Computed values

Y2GaSnGe (#11), neutral yttrium vacancy, supercell size: 30 atoms, reference: pure elements; rev-vdW-DF2 (remark: doubtful: it includes the strain energy of another functional's geometry); E_f: 3.57 eV
Ag3BiTe4 (C2/m), neutral Ag-on-Te antisite (next to 5 Ag and 1 Bi), 24-atom cell, from the pure elements; GGA-PBEsol; E_f: 1.11 eV
InGaAl3P5 (#8), neutral gallium-on-aluminum antisite (site 1 of 3), supercell size: 30 atoms, reference: pure elements; HSE06 hybrid DFT (remark: doubtful: it includes the strain energy of another functional's geometry); E_f: 0.47 eV
Zn6SSe2Te3 (#6), neutral selenium self-interstitial, supercell size: 24 atoms, reference: pure elements; SevenNet-l3i5+D3(BJ) (machine-learned potential); E_f: 1.45 eV
LuPt2Si2 (#129), neutral platinum vacancy (5-fold site), supercell size: 30 atoms, reference: pure elements; HSE06 hybrid DFT (remark: doubtful: it includes the strain energy of another functional's geometry); E_f: 3.39 eV
PdNi3N (#12), neutral nickel vacancy (site 2 of 3), supercell size: 30 atoms, reference: pure elements; N12 (remark: doubtful: it includes the strain energy of another functional's geometry); E_f: 1.17 eV
Ca2MgAg3Al4 (P-4m2), neutral Al-on-Ca antisite, 30-atom cell, from the pure elements; GGA-PBEsol (remark: doubtful: a reported test of magnetic order or of stability may not show what is said of it); E_f: 1.24 eV
W3Ru3Pt2 (#47), neutral ruthenium-on-tungsten antisite (next to 4 Pt, 4 Ru and 4 W), supercell size: 32 atoms, reference: pure elements; HSE06 hybrid DFT (remark: doubtful: it includes the strain energy of another functional's geometry); E_f: -0.13 eV
W3MoSi8 (P4/mmm), neutral W vacancy (site 1 of 2), 48-atom cell, from the pure elements; MACE-MPA-0 (machine-learned potential); E_f: 3.03 eV
RbAgPtF6 (#149), neutral silver self-interstitial, supercell size: 27 atoms, reference: pure elements; HSE06 hybrid DFT (remark: doubtful: it includes the strain energy of another functional's geometry); E_f: 2.24 eV
Hg4SiSe6 (#9), neutral silicon vacancy, supercell size: 44 atoms, reference: pure elements; vdW-DF-cx (remark: doubtful: it includes the strain energy of another functional's geometry); E_f: 3.21 eV
aluminum chloride (#148), neutral interstitial lithium atom, Al-rich case, periodic cell with 32 atoms; DFT-LDA (remark: doubtful: it includes the strain energy of another functional's geometry); E_f: 0.50 eV
Nb6PdGa (#200), neutral palladium-on-gallium antisite, supercell size: 32 atoms, reference: pure elements; r2SCAN+rVV10; E_f: -0.07 eV
Sb6S2Se4Te3 (#1), neutral selenium vacancy (site 1 of 4), supercell size: 30 atoms, reference: pure elements; r2SCAN+rVV10 (remark: doubtful: it includes the strain energy of another functional's geometry); E_f: 1.34 eV
Mg2PtGaO6 (#146), neutral oxygen vacancy (site 1 of 2), supercell size: 40 atoms, reference: pure elements; HSE06 hybrid DFT (remark: doubtful: it includes the strain energy of another functional's geometry); E_f: 0.87 eV
ZrTiGe4O12 (#5), neutral oxygen vacancy (site 2 of 6), supercell size: 36 atoms, reference: pure elements; HSE06 hybrid DFT; E_f: 4.45 eV